1. clean Ru(10-10) surface, inhibitor layer of butanethiol (bound by BuSH → C4H9S* + ½ H2), supercell area of 0.92 nm²: rev-vdW-DF2//r2SCAN+rVV10 (remark: r2SCAN+rVV10 missed its lab check on layers' densities and losses; its electronic state is in doubt) saturation coverage (until sites run out or further molecules gain over 2.0 eV less than the first) 6.5 molecules per nm²
2. clean TiN(100) surface, inhibitor layer of phenol (bound by phenol → C6H5O* + ½ H2), supercell area of 1.78 nm²: r2SCAN+rVV10 (remark: this method missed its lab check on layers' densities and losses; its electronic state is in doubt) saturation coverage (until sites run out or further molecules gain over 1.3 eV less than the first) 5.6 molecules per nm²
3. clean W(110) surface, inhibitor layer of butanethiol (bound by BuSH → C4H9S* + ½ H2), supercell area of 1.48 nm²: optB88-vdW//r2SCAN+rVV10 (remark: r2SCAN+rVV10 missed its lab check on layers' densities and losses) saturation coverage (until sites run out or further molecules gain over 2.0 eV less than the first) 6.1 molecules per nm²
4. clean distorted cubic-phase TaN(100), inhibitor layer of acetic acid (bound by AcOH → C2H3O2* + ½ H2), supercell area of 1.54 nm²: rev-vdW-DF2//r2SCAN+rVV10 (remark: r2SCAN+rVV10 missed its lab check on layers' densities and losses; its electronic state is in doubt; r2SCAN+rVV10's magnetism here may be an artefact) saturation coverage (until sites run out or further molecules gain over 1.3 eV less than the first) 5.2 molecules per nm²